crystal  space group  functional  remark  energy of mixing from InSb and InP in the P63mc structure [meV/atom]
monoclinic In4Sb3P  Cm  r²SCANh  doubtful: it includes the strain energy of another functional's geometry  43.10